Calculated properties

| crystal | space group | case | theory | remark | substitution energy [eV] |
|---|---|---|---|---|---|
| TaWSe4 | #187 | I_Se defect (next to 3 Ta), on 1 of 16 sublattice sites | DFT-LDA | doubtful: it includes the strain energy of another functional's geometry | -0.13 |
| Sr2LaFeO6 | #148 | K_Sr defect, on 1 of 6 sublattice sites | WC | doubtful: it includes the strain energy of another functional's geometry | 4.21 |
| VCoSi | #216 | Ga_Si defect, on 1 of 8 sublattice sites | PET-OMAD-S (machine-learned potential) | - | 1.25 |
| Al2Cu | #164 | Ga_Al defect, on 1 of 18 sublattice sites | DFT (PBEsol) | - | 0.08 |
| ordered Sn0.5Ge0.5 | #129 | B_Ge defect, on 1 of 16 sublattice sites | DFT (PBE) | doubtful | 1.24 |
| ScTaO4 | I41md | W substituting for Ta, 1 in 6 | DFT (PBEsol) | - | 3.52 |
| Li3Mg3Ag2 | #38 | Cd_Li defect (site 1 of 2), on 1 of 12 sublattice sites | DFT (PBE) | doubtful: it includes the strain energy of another functional's geometry | -0.13 |
| Li2TaNbO6 | #146 | Hg_Li defect (site 1 of 2), on 1 of 8 sublattice sites | LAK | doubtful: it includes the strain energy of another functional's geometry | 6.64 |
| Sc4Ir7Si6 | #229 | Mg_Sc defect, on 1 of 8 sublattice sites | DFT (PBEsol) | - | 1.78 |
| TiSb2 | #140 | Zr_Ti defect, on 1 of 8 sublattice sites | DFT (PBEsol) | - | -0.28 |
| Ta2AgAl5 | #123 | Pb_Ag defect, on 1 of 4 sublattice sites | DFT (PBE) | - | -0.09 |
| BiSbSeTe2 | - | Mg substituting for Bi in a sheet, 1 in 4 | SevenNet-0 (machine-learned potential) | - | -1.07 |
| α-cristobalite SiO2 | P41212 | Ga substituting for Si, 1 in 8 | DFT-LDA | doubtful | 6.00 |
| r-TiAl2 | - | Mo_Ti defect, on 1 of 8 sublattice sites | PET-MAD-S 1.6 (machine-learned potential) | - | 0.60 |
| PbB2GeO6 | R-3 | Si substituting for B, 1 in 8 | AM05 | doubtful: it includes the strain energy of another functional's geometry | 1.28 |
| TaNbO5 | Pm | N substituting for O (next to 2 Ta), 1 in 20 | DFT (PBEsol) | - | 5.29 |
| ordered Ge0.25Si0.75 | #10 | Al_Si defect (next to 1 Ge and 3 Si), on 1 of 24 sublattice sites | DFT (r2SCAN) | - | 0.77 |
| SnGe5Si2 | P3m1 | Bi substituting for Sn, 1 in 4 | SCAN | doubtful: it includes the strain energy of another functional's geometry | 1.09 |
| Hg2Zn4Se3Te3 | #156 | Sb_Te defect (site 2 of 3), on 1 of 9 sublattice sites | PET-MAD-S 1.6 (machine-learned potential) | - | 1.20 |
| ordered Ge0.5Si0.5O2 | #65 | Ga_Si defect, on 1 of 4 sublattice sites | DFT (PBE) | - | 4.04 |
| GeSi2N4 | #6 | S_N defect (site 4 of 8), on 1 of 16 sublattice sites | DFT (PBE) | - | 4.37 |
| Ga5AlP3As3 | #6 | Bi_As defect (site 2 of 3), on 1 of 6 sublattice sites | WC | doubtful: it includes the strain energy of another functional's geometry | 1.39 |
| HfNi3 | #194 | Sb_Hf defect, on 1 of 6 sublattice sites | PET-OMat-S (machine-learned potential) | - | 1.72 |
| InBr | #63 | Cl_Br defect, on 1 of 12 sublattice sites | rev-vdW-DF2 | - | -0.15 |